DFT results

- C₁₃H₁₂ClNO (P-1): r²SCAN+rVV10 electron DOS effective mass 4.2 m_e, effective density of states at the conduction band edge at 300 K 2.2e+20 per cm³, CB1–CB2 separation 0.02 eV, hole effective mass 4.7 m_e, valence band DOS mass 6.7 m_e, effective density of states for holes at T = 300 K 4.4e+20 per cm³
- MgZnSe₂ (P-4m2): r²SCAN+rVV10 electron DOS effective mass 0.17 m_e, effective density of states at the conduction band edge at 300 K 1.8e+18 per cm³, CB1–CB2 separation 0.99 eV, hole effective mass 0.94 m_e, valence band DOS mass 2.6 m_e, effective density of states for holes at T = 300 K 1.1e+20 per cm³
- Cs₂RbRhF₆ (Fm-3m): r²SCAN electron DOS effective mass 7.8 m_e, effective density of states at the conduction band edge at 300 K 5.5e+20 per cm³, CB1–CB2 separation 0.00 eV, hole effective mass 42 m_e, energy separation ΔE to the next valence band 0.00 eV
- Sr₂InUS₆ (R3): r²SCAN+rVV10 electron DOS effective mass 6.0 m_e, effective density of states at the conduction band edge at 300 K 3.7e+20 per cm³, splitting between the lowest CB and the next like-spin CB 0.13 eV, valence band DOS mass 28 m_e, effective density of states for holes at T = 300 K 3.7e+21 per cm³, spacing between the uppermost valence band and the next one of like spin 0.50 eV
- Li₂MnCl₅ (Cm): r²SCAN+U electron DOS effective mass 2.6 m_e, effective density of states at the conduction band edge at 300 K 1e+20 per cm³, splitting between the lowest CB and the next like-spin CB 2.51 eV, hole effective mass 4.8 m_e, valence band DOS mass 8.5 m_e, effective density of states for holes at T = 300 K 6.2e+20 per cm³
- Cs₃Sm₂AcTe₆ (C2/m): r²SCAN+rVV10 electron DOS effective mass 1.2 m_e, effective density of states at the conduction band edge at 300 K 3.2e+19 per cm³, CB1–CB2 separation 0.27 eV, hole effective mass 0.68 m_e, valence band DOS mass 1.2 m_e, effective density of states for holes at T = 300 K 3.4e+19 per cm³
- BaGa₂UCl₈ (Pmmm): r²SCAN+rVV10 electron DOS effective mass 7.6 m_e, effective density of states at the conduction band edge at 300 K 5.3e+20 per cm³, splitting between the lowest CB and the next like-spin CB 0.00 eV, energy of the opposite-spin conduction band minimum above the CBM 0.96 eV, hole effective mass 1.7 m_e, valence band DOS mass 1.1 m_e
- RaSrSiS₄ (P2₁/m): r²SCAN+rVV10 electron DOS effective mass 2.1 m_e, effective density of states at the conduction band edge at 300 K 7.6e+19 per cm³, CB1–CB2 separation 0.10 eV, hole effective mass 1.4 m_e, valence band DOS mass 4.6 m_e, effective density of states for holes at T = 300 K 2.5e+20 per cm³
- Ca2PuO4 (Pbam): r²SCAN electron DOS effective mass 20 m_e, effective density of states at the conduction band edge at 300 K 2.2e+21 per cm³, splitting between the lowest CB and the next like-spin CB 0.00 eV, hole effective mass 16 m_e, valence band DOS mass 14 m_e, effective density of states for holes at T = 300 K 1.4e+21 per cm³
- SrCaV(PO₄)₂ (P-1): r²SCAN+U electron DOS effective mass 0.70 m_e, effective density of states at the conduction band edge at 300 K 1.5e+19 per cm³, splitting between the lowest CB and the next like-spin CB 0.27 eV, valence band DOS mass 30 m_e, effective density of states for holes at T = 300 K 4.1e+21 per cm³, spacing between the uppermost valence band and the next one of like spin 0.00 eV
- Na3POSe3 (Cmc21): r²SCAN electron DOS effective mass 0.52 m_e, effective density of states at the conduction band edge at 300 K 9.3e+18 per cm³, CB1–CB2 separation 0.13 eV, hole effective mass 3.0 m_e, valence band DOS mass 5.3 m_e, effective density of states for holes at T = 300 K 3.1e+20 per cm³
- C₁₀H₄O₂S₄ (P-1): r²SCAN+rVV10 electron DOS effective mass 4.8 m_e, effective density of states at the conduction band edge at 300 K 2.6e+20 per cm³, CB1–CB2 separation 0.09 eV, hole effective mass 3.9 m_e, valence band DOS mass 4.1 m_e, effective density of states for holes at T = 300 K 2.1e+20 per cm³